Computed values

Task: estimate the r2SCAN meta-GGA result for a Cl–Ag defect pair (ClS–AgZn) in zinc blende ZnS (F-43m, #216) (net charge 0 e).
Answer: q_Bader(S) averaged over 3 atoms 3.1 Å from the defect center -0.90 e, q_Bader(Zn) averaged over 3 atoms 3.2 Å from the defect center 0.97 e, q_Bader(S) averaged over 2 atoms 4.0 Å from the defect center -0.94 e, q_Bader(Zn) averaged over 3 atoms 4.8 Å from the defect center 0.94 e and q_Bader(S) averaged over 3 atoms 4.9 Å from the defect center -0.94 e